Computed values

Q: What does HSE06 give for V substituting for Hf in CaLa2HfO6 (R3) (1 in 4)?
A: The lattice parameter a is 5.869 angstrom, the c-axis length is 14.60 angstrom, the average distance from the dopant site to its 6 nearest neighbors is 1.967 angstrom and the lattice volume change on a per-atom basis is -2.628 %.

Task: estimate the r²SCAN result for Al at the Cd position in Cr₂CdS₄ (I4₁/amd) (on 1 of 4 sublattice sites).
Answer: lattice parameter a 7.232 angstrom, c-axis length 10.23 angstrom, average distance from the dopant site to its 4 nearest neighbors 2.297 angstrom and lattice volume change on a per-atom basis -1.641 %

Task: estimate the r²SCAN result for RhNaS₂ (P3̄m1).
Answer: lattice parameter a 3.600 angstrom, c-axis length 6.336 angstrom, D_calc 4.436 g/cm3, avg. NN distance r_NN 2.516 angstrom and separation of the closest pair of atoms 2.401 angstrom

Q: What does r²SCAN give for Ga₂In₅As₇ (Cm)?
A: The lattice parameter a is 7.334 angstrom, the lattice parameter b is 4.234 angstrom and the c-axis length is 24.34 angstrom.

Q: What does r²SCAN+D3(BJ) give for Cl substituting for Te (site 3 of 3) in monoclinic GaTe (C2/m) (1 in 18)?
A: The lattice parameter a is 17.69 angstrom, the lattice parameter b is 4.126 angstrom, the c-axis length is 10.53 angstrom, the average distance from the dopant site to its 3 nearest neighbors is 2.594 angstrom and the lattice volume change on a per-atom basis is -0.014 %.

Task: estimate the r²SCAN result for PtB (R3̄m).
Answer: lattice parameter a 3.076 angstrom and c-axis length 17.03 angstrom

Q: What does r²SCAN give for Cl at the Se position (site 2 of 3) in ZnCd₅Se₅Te (P3) (on 1 of 15 sublattice sites)?
A: The lattice parameter a is 7.541 angstrom, the c-axis length is 7.083 angstrom, the average distance from the dopant site to its 4 nearest neighbors is 2.799 angstrom and the lattice volume change on a per-atom basis is 1.297 %.

Task: estimate the r²SCAN result for Ta at the Sc position (site 2 of 3) in Zn₄Sc₃La (P4/mmm) (on 1 of 12 sublattice sites).
Answer: lattice parameter a 4.842 angstrom, c-axis length 6.900 angstrom, average distance from the dopant site to its 14 nearest neighbors 3.186 angstrom and lattice volume change on a per-atom basis -1.558 %

Task: estimate the r²SCAN result for Ga₈P₇As (Fmm2).
Answer: lattice parameter a 7.748 angstrom, lattice parameter b 15.49 angstrom and c-axis length 10.95 angstrom

Q: What does r²SCAN give for N at the P position in chalcopyrite SnZnP₂ (on 1 of 16 sublattice sites)?
A: The lattice parameter a is 5.605 angstrom, the c-axis length is 11.16 angstrom, the average distance from the dopant site to its 4 nearest neighbors is 2.138 angstrom and the lattice volume change on a per-atom basis is -3.073 %.

Q: What does r²SCAN give for Al substituting for Ni (site 2 of 2) in TiWNi2Si2 (P21/m) (1 in 8)?
A: The lattice parameter a is 6.113 angstrom, the lattice parameter b is 3.600 angstrom, the c-axis length is 7.041 angstrom, the average distance from the dopant site to its 4 nearest neighbors is 2.427 angstrom and the lattice volume change on a per-atom basis is 1.540 %.

Task: estimate the r²SCAN result for Fe substituting for Pt in PtCu3 (Pm-3m) (1 in 8).
Answer: lattice parameter a 3.676 angstrom, average distance from the dopant site to its 12 nearest neighbors 2.571 angstrom and lattice volume change on a per-atom basis -0.603 %